Calculated properties

## C6H8B2O4 (space group No. 2), +1.2% (010) biaxial strain
mTASK results
remark: doubtful
hole eff. mass (directional harmonic avg.): 1.974 m_e

## KGaSiS4 (space group I-4)
PBEsol results
hole eff. mass (directional harmonic avg.): 1.666 m_e
Voigt–Reuss–Hill shear modulus: 13.95 GPa
Young's modulus (Voigt–Reuss–Hill average): 35.23 GPa
c11: 54.20 GPa
c12: 13.70 GPa